[a fit to the RPA's screening (on r²SCAN's bands)] CuGa5Se8 [P-42m, No. 111]: range-separation parameter μ = 1.21 Å⁻¹
[DFT-HSE06] Mg2HgZnS4 [I-42m, No. 121]: calculated Eg = 2.79 eV
[r²SCAN with the gap of HSE06, with independent particles] BiAuO2 [C2/c]: Im(ñ) of the film at 633 nm = 0.00, film n at 633 nm = 2.34
[G0W0@r²SCAN] Co2Ga3 [P-3m1, No. 164]: inelastic lifetime τ of 2 eV electrons in the G0W0 approximation = 5.0 fs, hot-electron inelastic mean free path at 2 eV calculated with G0W0 = 3.6 nm, hot-electron inelastic mean free path at 5 eV calculated with G0W0 = 2.35 nm, τh at 2 eV (G₀W₀) = 1.8 fs, hole λ_inel (2 eV, G₀W₀) = 0.3 nm
[r²SCAN+U] CrP2O7 [P21/c], temperature: 300 (remark: without scattering by spins): orientation-averaged κph at 300 K with all elements monoisotopic (Boltzmann transport, r2SCAN with a Hubbard U correction) = 4.16 W/m·K
[r²SCAN+rVV10] Y6In2O [Fm-3m, No. 225] (remark: the magnetic order is undecided): magnetization M = 0.00 μB per atom
[r²SCAN+rVV10] In7GaP8 [F-43m]: ρ = 4.70 g/cc, decomposition energy (negative if stable) = 14 meV per atom, cohesive energy = 3.48 eV atom⁻¹
[Boltzmann equation in the hybrid HSE06, with Cu's mass set to 200] CuNbO3F [P-1], temperature: 300, mass of: Cu, mass: 200.0 (remark: without scattering by spins): HSE06 phonon thermal conductivity in the b direction at 300 K from Boltzmann transport theory with one element's mass artificially altered = 4.43 W/m·K, c-axis κL at 300 K (HSE06, phonon BTE, one element's mass modified) = 7.47 W/m·K